Within r2SCAN, an In atom (bonded to 6 O; 2.50 Å from the defect) at interstitial H (charge -1; as a hydroxyl; nearest metals In at 2.5 Å, In at 2.5 Å, In at 2.7 Å, Zn at 2.8 Å and In at 2.9 Å) in amorphous indium zinc oxide with an atomic In:Zn ratio of 1:1 (remark: not checked against measurements; a learned potential made the glass; it may ionize in a larger cell; metals trap two of the electrons, and in HSE06 such forms are almost never as stable as charge +1; without the cell's charged background, about 0.2 eV higher per unit of positive charge; with the core hole its sign may differ) is found to have an initial-state In 1s binding-energy shift (relative to its element's mean in the defect-free film) of -0.01 eV and an initial-state In 1s binding-energy shift (relative to the same atom without the defect) of -0.11 eV.

An In atom (bonded to 5 O; 3.94 Å from the defect) at an O vacancy with one H 2.7 Å away (charge -1; as H on metal; the missing O was bonded to 3 In; the metals nearest to the vacant site are Ga at 1.6 Å, In at 2.1 Å, In at 2.1 Å, In at 2.2 Å and In at 3.9 Å) in amorphous phase of In-Ga-Zn-O with 10:1:1 cation stoichiometry was studied in r2SCAN (remark: not checked against measurements; a learned potential made the glass; it may ionize in a larger cell; metals trap two of the electrons, and in HSE06 such forms are almost never as stable as charge +1; without the cell's charged background, about 0.2 eV higher per unit of positive charge; with the core hole its sign may differ), where its initial-state In 1s binding-energy shift (relative to its element's mean in the defect-free film) equals 0.30 eV and its initial-state In 1s binding-energy shift (relative to the same atom without the defect) equals -0.13 eV.

An In atom (bonded to 5 O; 3.37 Å from the defect) at an O vacancy (charge +2; the missing O was bonded to 3 In and 1 Zn; nearest metals In at 2.5 Å, In at 2.6 Å, Zn at 2.7 Å, In at 2.9 Å and In at 3.4 Å) in amorphous phase of In-Ga-Zn-O with 3:1:1 cation stoichiometry was studied in r2SCAN (remark: not checked against measurements; a learned potential made the glass; without the cell's charged background, about 0.2 eV higher per unit of positive charge; with the core hole its sign may differ), where its initial-state In 1s binding-energy shift (relative to its element's mean in the defect-free film) equals 0.24 eV and its initial-state In 1s binding-energy shift (relative to the same atom without the defect) equals 0.03 eV.

An In atom (bonded to 4 O; 2.57 Å from the defect) at an O vacancy (charge +2; the missing O was bonded to 2 In and 2 Zn; nearest metals Zn at 2.2 Å, In at 2.2 Å, Zn at 2.6 Å, In at 2.6 Å and Ga at 3.3 Å) in amorphous In-Ga-Zn oxide (In:Ga:Zn = 5:1:6) was studied in r2SCAN (remark: not checked against measurements; a learned potential made the glass; without the cell's charged background, about 0.2 eV higher per unit of positive charge; with the core hole its sign may differ), where its initial-state In 1s binding-energy shift (relative to its element's mean in the defect-free film) equals 0.26 eV and its initial-state In 1s binding-energy shift (relative to the same atom without the defect) equals 0.35 eV.

An In atom (bonded to 5 O; to 6 O without the defect; 2.33 Å from the defect) at an O vacancy (charge 0; the missing O was bonded to 3 In and 1 Ga; nearest metals Ga at 1.6 Å, In at 2.0 Å, In at 2.3 Å, In at 2.7 Å and Ga at 3.4 Å) in amorphous indium gallium oxide with an atomic In:Ga ratio of 3:1 was studied in r2SCAN (remark: not checked against measurements; a learned potential made the glass; it may ionize in a larger cell; with the core hole its sign may differ), where its initial-state In 1s binding-energy shift (relative to its element's mean in the defect-free film) equals 0.12 eV and its initial-state In 1s binding-energy shift (relative to the same atom without the defect) equals 0.34 eV.